Computed values

crystal  space group  functional  theoretical E_gap with SO coupling [eV]
MoV4W4  #139  r2SCAN  0.00
CoCuSb2  #164  r2SCAN  0.00
Y3SbTe2  P-3m1  r2SCAN+rVV10  0.00
AgLaPb  #186  r2SCAN  0.00